Simulation summary

[DFT-PBEsol] lithium thiogallate (LiGaS₂) (space group #164), -3% biaxial strain in the (0001) plane: ε⊥ (normal to the (0001) plane) = 1.258 %
[MACE-MPA-0 (machine-learned potential)] LuVIn (space group #42), +1.5% biaxial strain in the (010) plane: strain energy = 3.648 meV per atom, ⟨σ∥⟩ (tension positive) = 1.777 GPa
[DFT (r2SCAN)] LiZnF3 (space group Pm-3m) (remark: without LO-TO splitting): highest optical phonon frequency at Γ = 716 1/cm
[PET-OMAD-S (machine-learned potential)] tungsten mononitride (WN) (space group #186), +4.5% shear strain between [0001] and [1-100]: strain energy = 7.003 meV per atom, shear stress = 4.179 GPa
[DFT (LDA)] TiMo7 (space group C2/m), -2% uniaxial strain along [001] (remark: doubtful): strain energy = 5.364 meV per atom
[rev-vdW-DF2] MoReS₄ (space group #187): ΔEf = -0.71 eV per atom
[DFT-PBEsol] γ-titanium aluminide (space group #123): a-axis lattice constant = 2.793 Å, c lattice constant = 4.041 Å, density ρ = 3.942 g/cm³, ⟨dNN⟩ = 2.793 Å, shortest Ti–neighbor distance in the first coordination shell = 2.793 Å, maximum distance from Ti to its first-shell neighbors = 2.826 Å [measured: TiAl (tetragonal P4/mmm): a = 2.826, c = 4.074 Å (phase in multiphase Dy-doped Ti-Al alloy, XRD Rietveld refinement); TiAl (γ, P4/mmm): density = 3.83 g/cm³]
[DFT-PBE] ordered LiBr₀.₇₅Cl₀.₂₅ (space group #221), +1.12% shear strain between [001] and [110]: strain energy = 0.157 meV per atom, shear stress = 0.225 GPa